When the reaction AlH2(N(CH3)2)* → AlH(N(CH3)2)* + H* on Al-terminated D023-ZrAl3(110) is calculated with rev-vdW-DF2, the stretched Al-H bond length in the TS geometry (bond breaking) is 3.27 angstrom, the modulus of the imaginary harmonic frequency of the transition structure on a rigid slab is 281 1/cm, the net Bader charge of the adsorbate at the transition state is -1.21 e and the zero-point energy correction to the forward activation energy is -0.06 eV.
We ran rev-vdW-DF2 on the reaction AlH(CH3)* → Al(CH3)* + H* on Al/Ru-terminated RuAl(110) and found that its stretched Al-H bond length in the TS geometry (bond breaking) is 2.50 angstrom, its modulus of the imaginary harmonic frequency of the transition structure on a rigid slab is 385 1/cm, its net Bader charge of the adsorbate at the transition state is 0.87 e and its zero-point energy correction to the forward activation energy is -0.05 eV.